Simulation summary

r2SCAN+U predicts that CeLuO6Pa (Cmcm, No. 63) has an atomic volume of 12.8 Å³/atom.